Calculated properties

1. hydroxylated hexagonal La2O3(0001) (10.0 OH/nm²), reaction HfCl4 → HfCl3* + Cl*, surface cell area 1.20 nm², p = 10 Pa: transition-state theory on optB88-vdW//r2SCAN+rVV10 (remark: r2SCAN+rVV10 missed its lab check on sticking probabilities; includes a rearrangement of the surface; other bonds change too; the product can fall back, so it assumes a further step that takes 1 s; the slab has a lower form; the surface has many forms, and lower ones may exist) log10 of the net rate per site in s⁻¹ at 150 °C, ignoring competing reactions 3.3, log10 of the net rate per site in s⁻¹ at 250 °C, ignoring competing reactions 2.9, log10 of the net rate per site in s⁻¹ at 350 °C, ignoring competing reactions 2.6, log10 of the net rate per site in s⁻¹ at 450 °C, ignoring competing reactions 2.4
2. amorphous Si3N4 surface with 4.3 NH2 nm⁻² and 4.3 NH nm⁻², reaction N-H* + Si2H6 → N-SiH3* + SiH4, surface cell area 1.16 nm², p = 10 Pa: transition-state theory on ωB97M-V//r2SCAN+rVV10 (remark: r2SCAN+rVV10 missed its lab check on sticking probabilities; a lower path may exist; its edge-sharing tetrahedra may be unusually reactive; one patch of a glass that a learned potential made; the slab has a lower form; with estimated vibrations) log10 of the net rate per site in s⁻¹ at 150 °C, ignoring competing reactions -9.8, log10 of the net rate per site in s⁻¹ at 250 °C, ignoring competing reactions -7.7, log10 of the net rate per site in s⁻¹ at 350 °C, ignoring competing reactions -6.3, log10 of the net rate per site in s⁻¹ at 450 °C, ignoring competing reactions -5.3
3. α-cristobalite SiO2(101) slab terminated by single silanols at a coverage of 4.9 nm⁻², reaction BuSH → SBu* + H* (by S-H scission, opening one of the surface's Si-O bonds; BuSH = butanethiol), surface cell area 1.63 nm², p = 10 Pa: transition-state theory on HSE06-D3(BJ)//r2SCAN+rVV10 (remark: r2SCAN+rVV10 missed its lab check on sticking probabilities; the product can fall back, so it assumes a further step that takes 1 s; with estimated vibrations) log10 of the net rate per site in s⁻¹ at 150 °C, ignoring competing reactions -25.7, log10 of the net rate per site in s⁻¹ at 250 °C, ignoring competing reactions -23.6, log10 of the net rate per site in s⁻¹ at 350 °C, ignoring competing reactions -22.2, log10 of the net rate per site in s⁻¹ at 450 °C, ignoring competing reactions -21.1
4. bare TiN(100), reaction Ru(dmbd)(CO)3 → Ru(dmbd)(CO)2* + CO* (Ru(dmbd)(CO)3 = tricarbonyl(2,3-dimethylbutadiene)ruthenium), 1.16 nm² cell, gas at 10 Pa: transition-state theory on r2SCAN+rVV10 (remark: this method missed its lab check on sticking probabilities; the product can fall back, so it assumes a further step that takes 1 s; with estimated vibrations) log10 of the net rate per site in s⁻¹ at 150 °C, ignoring competing reactions -3.3, log10 of the net rate per site in s⁻¹ at 250 °C, ignoring competing reactions -2.7, log10 of the net rate per site in s⁻¹ at 350 °C, ignoring competing reactions -4.4, log10 of the net rate per site in s⁻¹ at 450 °C, ignoring competing reactions -6.0
5. OH-terminated amorphous HfO2 (6.7 OH nm⁻²), reaction O-H* + Hf(MeCp)2Me2 → O-Hf(MeCp)Me2* + MeCpH (Hf(MeCp)2Me2 = dimethylbis(methylcyclopentadienyl)hafnium) at a full inhibitor layer of (dimethylamino)trimethylsilane (bound by SiMe3(NMe2) + H* → SiC3H9* + C2H7N; 2.5 per nm²), surface cell area 1.19 nm², p = 10 Pa: transition-state theory on HSE06-D3(BJ)//r2SCAN+rVV10 (remark: not checked against measurements; from a constrained structure, not a true saddle; one patch of a glass that a learned potential made; the final products' energy is unknown; with estimated vibrations) log10 of the net rate per site in s⁻¹ at 150 °C, ignoring competing reactions -38.3, log10 of the net rate per site in s⁻¹ at 250 °C, ignoring competing reactions -31.5, log10 of the net rate per site in s⁻¹ at 350 °C, ignoring competing reactions -26.8
6. bare (110) face of tungsten, reaction HfI4 → HfI3* + I*, surface cell area 1.13 nm², p = 10 Pa: transition-state theory on rev-vdW-DF2//r2SCAN+rVV10 (remark: this method missed its lab check on sticking probabilities; other bonds change too; the product can fall back, so it assumes a further step that takes 1 s) log10 of the net rate per site in s⁻¹ at 150 °C, ignoring competing reactions 0.2, log10 of the net rate per site in s⁻¹ at 250 °C, ignoring competing reactions 0.1, log10 of the net rate per site in s⁻¹ at 350 °C, ignoring competing reactions 0.1, log10 of the net rate per site in s⁻¹ at 450 °C, ignoring competing reactions 0.1
7. bare (0001) face of ruthenium, reaction OctPO3H2 → C8H18O3P* + H* (by C-H scission; OctPO3H2 = octylphosphonic acid), surface cell area 1.57 nm², p = 10 Pa: transition-state theory on rev-vdW-DF2//r2SCAN+rVV10 (remark: this method missed its lab check on sticking probabilities; assumes that the H is carried off; crowded by its periodic images; with estimated vibrations) log10 of the net rate per site in s⁻¹ at 150 °C, ignoring competing reactions 4.2, log10 of the net rate per site in s⁻¹ at 250 °C, ignoring competing reactions 4.2, log10 of the net rate per site in s⁻¹ at 350 °C, ignoring competing reactions 4.2, log10 of the net rate per site in s⁻¹ at 450 °C, ignoring competing reactions 4.1
8. OH-terminated amorphous Al2O3 (7.2 OH nm⁻²), reaction Mo(CO)6 → Mo(CO)5* + CO at a full inhibitor layer of butyl(dimethylamino)dimethylsilane (bound by SiMe2(nBu)(NMe2) + H* → SiC6H15* + C2H7N; 2.7 per nm²), less one molecule per cell,, surface cell area 1.11 nm², p = 10 Pa: transition-state theory on rev-vdW-DF2//r2SCAN+rVV10 (remark: not checked against measurements; one patch of a glass that a learned potential made; the reference layer relaxed to a lower form; the slab has a lower form; with estimated vibrations) log10 of the net rate per site in s⁻¹ at 150 °C, ignoring competing reactions -18.7, log10 of the net rate per site in s⁻¹ at 250 °C, ignoring competing reactions -15.2, log10 of the net rate per site in s⁻¹ at 350 °C, ignoring competing reactions -12.8
9. bare (111) face of copper, reaction [C5H9O2]* + Ru(tmm)(CO)3 → [C5H9O2]Ru(tmm)(CO)2* + CO (Ru(tmm)(CO)3 = tricarbonyl(trimethylenemethane)ruthenium) at a full inhibitor layer of pivalic acid (bound by tBuCOOH → C5H9O2* + ½ H2; 3.4 per nm²), surface cell area 1.48 nm², p = 10 Pa: transition-state theory on optB88-vdW//r2SCAN+rVV10 (remark: not checked against measurements; a higher saddle may lie on the way; an unconfirmed saddle; with estimated vibrations) log10 of the net rate per site in s⁻¹ at 150 °C, ignoring competing reactions -27.3, log10 of the net rate per site in s⁻¹ at 250 °C, ignoring competing reactions -22.2, log10 of the net rate per site in s⁻¹ at 350 °C, ignoring competing reactions -18.7
10. bare WC(0001), ending in W, reaction Ru(EtCp)2 → C14H17Ru* + H* (by C-H scission; Ru(EtCp)2 = bis(ethylcyclopentadienyl)ruthenium) at a full inhibitor layer of aniline (bound by aniline → C6H6N* + ½ H2; 3.4 per nm²), 0.88 nm² cell, gas at 10 Pa: transition-state theory on optB88-vdW//r2SCAN+rVV10 (remark: not checked against measurements; an unconfirmed saddle; assumes that the H is carried off; crowded by its periodic images; other bonds change too; with estimated vibrations) log10 of the net rate per site in s⁻¹ at 150 °C, ignoring competing reactions -4.4, log10 of the net rate per site in s⁻¹ at 250 °C, ignoring competing reactions -3.6, log10 of the net rate per site in s⁻¹ at 350 °C, ignoring competing reactions -3.1
11. bare Mo(110), reaction MoCl5 → MoCl4* + Cl* at a full inhibitor layer of imidazole (bound by imidazole → C3H3N2* + ½ H2; 5.9 per nm²), less one molecule per cell,, 1.54 nm² cell, gas at 10 Pa: transition-state theory on optB88-vdW//r2SCAN+rVV10 (remark: not checked against measurements; each molecule is taken to wait as the bound ion; the adsorbed precursor is ionized, so this holds only at about one per cell; the product can fall back, so it assumes a further step that takes 1 s; with estimated vibrations) log10 of the net rate per site in s⁻¹ at 250 °C, ignoring competing reactions -3.7, log10 of the net rate per site in s⁻¹ at 400 °C, ignoring competing reactions -3.1, log10 of the net rate per site in s⁻¹ at 550 °C, ignoring competing reactions -2.8
12. OH-terminated amorphous TiO2 (4.1 OH nm⁻²), reaction Ru(EtCp)2 → Ru(EtCp)* + EtCp* (Ru(EtCp)2 = bis(ethylcyclopentadienyl)ruthenium), surface cell area 1.46 nm², p = 10 Pa: transition-state theory on rev-vdW-DF2//r2SCAN+rVV10 (remark: this method missed its lab check on sticking probabilities; a higher saddle may lie on the way; one patch of a glass that a learned potential made; the product can fall back, so it assumes a further step that takes 1 s; the saddle covers only part of the step; the saddle may be that of another motion; with estimated vibrations) log10 of the net rate per site in s⁻¹ at 150 °C, ignoring competing reactions -26.4, log10 of the net rate per site in s⁻¹ at 250 °C, ignoring competing reactions -22.2, log10 of the net rate per site in s⁻¹ at 350 °C, ignoring competing reactions -20.9, log10 of the net rate per site in s⁻¹ at 450 °C, ignoring competing reactions -20.0
13. H/Si(100)-(2×1) at one H per dimer atom, reaction Hf(MeCp)2Me(OMe) → Hf(MeCp)2(OMe)* + Me* (opening one of the surface's Si-Si bonds; Hf(MeCp)2Me(OMe) = methoxo(methyl)bis(methylcyclopentadienyl)hafnium), surface cell area 1.18 nm², p = 10 Pa: transition-state theory on ωB97M-V//r2SCAN+rVV10 (remark: r2SCAN+rVV10 missed its lab check on sticking probabilities; from a constrained structure, not a true saddle; the product can fall back, so it assumes a further step that takes 1 s; with estimated vibrations) log10 of the net rate per site in s⁻¹ at 150 °C, ignoring competing reactions -10.8, log10 of the net rate per site in s⁻¹ at 250 °C, ignoring competing reactions -9.1, log10 of the net rate per site in s⁻¹ at 350 °C, ignoring competing reactions -8.3, log10 of the net rate per site in s⁻¹ at 450 °C, ignoring competing reactions -9.0
14. (2×1)-reconstructed Si0.5Ge0.5(100) with each dimer atom capped by one Cl, reaction Si2H6 → SiH2(SiH3)* + H* (opening one of the surface's Si-Ge bonds), surface cell area 1.22 nm², p = 10 Pa: transition-state theory on optB88-vdW//r2SCAN+rVV10 (remark: r2SCAN+rVV10 missed its lab check on sticking probabilities; a lower path may exist; a lower, reacted state exists; one random arrangement of the alloy; the product can fall back, so it assumes a further step that takes 1 s; with estimated vibrations) log10 of the net rate per site in s⁻¹ at 150 °C, ignoring competing reactions -17.1, log10 of the net rate per site in s⁻¹ at 250 °C, ignoring competing reactions -14.5, log10 of the net rate per site in s⁻¹ at 350 °C, ignoring competing reactions -14.2, log10 of the net rate per site in s⁻¹ at 450 °C, ignoring competing reactions -14.0
15. AlN(0001), with NH2 on three in four of the top Al atoms and NH3 on the rest, reaction NH2* + EtOH → OEt* + NH3 (EtOH = ethanol), 1.00 nm² cell, gas at 10 Pa: transition-state theory on optB88-vdW//r2SCAN+rVV10 (remark: r2SCAN+rVV10 missed its lab check on sticking probabilities; an unconfirmed saddle; the polar slab has an unscreened field; with estimated vibrations) log10 of the net rate per site in s⁻¹ at 150 °C, ignoring competing reactions -32.0, log10 of the net rate per site in s⁻¹ at 250 °C, ignoring competing reactions -26.1, log10 of the net rate per site in s⁻¹ at 350 °C, ignoring competing reactions -22.1, log10 of the net rate per site in s⁻¹ at 450 °C, ignoring competing reactions -19.2
16. Cu2O(100) with 5.6 bridging OH per nm² (a model of copper's native oxide), reaction [C4H9S]* + Ru(tmm)(CO)3 → [C4H9S]Ru(tmm)(CO)2* + CO (Ru(tmm)(CO)3 = tricarbonyl(trimethylenemethane)ruthenium) at a full inhibitor layer of butanethiol (bound by BuSH + OH* → C4H9S* + H2O; 5.6 per nm²), less one molecule per cell,, 1.43 nm² cell, gas at 10 Pa: transition-state theory on optB88-vdW//r2SCAN+rVV10 (remark: not checked against measurements; from a constrained structure, not a true saddle; the final products' energy is unknown; with estimated vibrations) log10 of the net rate per site in s⁻¹ at 150 °C, ignoring competing reactions -45.8, log10 of the net rate per site in s⁻¹ at 250 °C, ignoring competing reactions -37.3, log10 of the net rate per site in s⁻¹ at 350 °C, ignoring competing reactions -31.5